Simulation summary

With r²SCAN, we obtain for a Cu4Si4Tm3(017) slab (space group Immm) an adsorption energy of whole NH3 in r2SCAN of -1.15 eV.